Calculated properties

* TaNbPt2Zn8 (space group C2/m, #12): HSE06 hybrid DFT ΔHf -0.14 eV/atom
* LaPdNiZn (space group R3m, #160): DFT (PBEsol) lowest q = 0 optical phonon frequency ν_opt (minus sign if imaginary) 81.40 cm-1